Simulation summary

| Compound | Space group | System | Functional | Remark | E_surf [J/m2] |
|---|---|---|---|---|---|
| CsBr2 | I4/mmm | (100) surface, 12.2 Å film | DFT-HSE06 | - | 0.19 |
| Mg2RhAu(110) surface | Fm-3m, cubic | 4.5 Å thin film | PET-OMAD-S (machine-learned potential) | - | 1.12 |
| Y2RhSi2 | P4/mbm | (100) surface, 13.0 Å film | DFT-PBEsol | - | 1.68 |
| Sc3RhPd2Ga3 | P-62m | (10-10) surface, 19.0 Å film | BEEF-vdW | doubtful: it includes the strain energy of another functional's geometry | 1.50 |
| LaPdPb(10-10) surface | P-62m, hexagonal | 6.7 Å thin film | DFT-HSE06 | doubtful: it includes the strain energy of another functional's geometry | 1.05 |
| BaRuRhP2 | I-4m2 | (100) surface, 4.0 Å film | DFT-HSE06 | doubtful: it includes the strain energy of another functional's geometry | 1.35 |
| La3Ni4Si2(010) surface | C2/m, monoclinic | 8.0 Å thin film | DFT-PBEsol | - | 1.51 |
| Y4Sc3(110) surface | I4/mmm, tetragonal | 12.1 Å thin film | PET-OMAD-S (machine-learned potential) | - | 0.92 |